compound & space group & system & method & remark & isotropic part of the nitrogen-14 hyperfine tensor [MHz] & nitrogen-14 anisotropic hyperfine parameter (A∥ − a)/2 [MHz] & ¹⁴N NQCC [MHz] & ∫(ρ↑ − ρ↓) dV over the atom's Voronoi cell [electrons] \\
\hline
beta-Si3N4 & P63/m & interstitial Pt, charge -1, spin 1/2, about C3h symmetry, nucleus: N with 3 Si at 1.74 to 1.77 Å, 2.55 Å from the atom with the most spin, mean of 3 alike & PBEsol on HSE06 geometries & this charge is never the stable one & 10.6 & 4.22 & -1.42 & 0.082 \\
wurtzite GaN & P63mc & O on N's site next to a vacancy of Ga, charge -1, spin 1/2, about C1 symmetry, nucleus: N with 4 Ga at 1.95 to 1.96 Å, 2.98 Å from the atom with the most spin & PBEsol on HSE06 geometries & - & 2.49 & 2.28 & 0.09 & 0.042 \\
AlN & - & interstitial Al, charge +2, spin 1/2, about C3v symmetry, nucleus: N with 5 Al at 1.83 to 2.21 Å, 1.83 Å from the atom with the most spin, mean of 3 alike & DD-PBE0 on HSE06 geometries & this charge is never the stable one & 16.7 & 1.61 & -0.09 & 0.034 \\
N$_{2}$OSi$_{2}$ & Cmc2$_{1}$, No. 36 & Zn-for-Si substitution, charge 0, spin 1, about C1 symmetry, nucleus: N with 2 Si at 1.66 to 1.67 Å and 1 Zn at 1.92 Å, 3.03 Å from the atom with the most spin & PBEsol on HSE06 geometries & - & 7.95 & 2.33 & -1.67 & 0.127 \\
BN & F-43m, No. 216 & interstitial B, charge +2, spin 1/2, about C3v symmetry, nucleus: N with 5 B at 1.48 to 1.71 Å, 1.48 Å from the atom with the most spin, mean of 3 alike & DD-PBE0 on HSE06 geometries & this charge is never the stable one & 6.38 & 2.48 & -1.11 & 0.041 \\